Simulation summary

[r²SCAN] amorphous InGaZnO4, In atom (bonded to 5 O; 3.79 Å from the defect) at an O vacancy holding two H (charge +2; as one H on metal and a hydroxyl; the missing O was bonded to 2 In and 1 Zn; nearest metals In at 2.0 Å, In at 2.3 Å, Zn at 2.7 Å, Ga at 3.4 Å and Ga at 3.6 Å) (remark: such values missed their lab check, which had only other elements; a learned potential made the glass; the structure isn't a minimum in HSE06): ¹¹⁵In C_Q = 214 MHz, η (EFG) = 0.59
[BEEF-vdW on rescaled rev-vdW-DF2 geometries] single B-for-Al substitution in the surface plane of RuAl(110) with mixed Al/Ru termination (remark: the same calculation in rev-vdW-DF2 missed its lab check on pure metals): substitution energy E_sub with BH₃ gas minus 3/2 H₂ as the B reservoir and solid Al as the Al reservoir = 0.60 eV, segregation energy relative to the equivalent site 4.2 Å below the surface (negative if this site is favored) = -0.61 eV
[r²SCAN] Pca2₁ ZrO₂, (001) thin film, +3% biaxial misfit strain, collective polarization reversal with O²⁻ moving across the cation layers, via space group Pbcm (remark: the same calculation in r2SCAN+rVV10 missed its lab check; real films switch at far lower fields): E_c (intrinsic, max. path slope, forward) = 14.7 MV/cm, intrinsic E_c from the steepest slope of the path (backward) = 14.8 MV/cm
[transition-state theory on r²SCAN+rVV10] a-SiO₂ (4.1 OH/nm²), W(CO)6 adsorbed on a full inhibitor layer of (dimethylamino)trimethylsilane (bound by SiMe3(NMe2) + H* → SiC3H9* + C2H7N; 2.8 per nm²), lateral cell area: 1.45 nm² (remark: not checked against measurements; one patch of a glass that a learned potential made; the slab has a lower form; with estimated vibrations): Arrhenius activation energy of molecular desorption at 250 °C = 0.44 eV, log10 of the pre-exponential for desorption of the adsorbed molecule without reaction, in s⁻¹, at 250 °C = 16.5, log10 of the molecular desorption rate constant in s⁻¹ at 150 °C = 11.3, log10 of the molecular desorption rate constant in s⁻¹ at 250 °C = 12.3, log10 of the molecular desorption rate constant in s⁻¹ at 350 °C = 13.0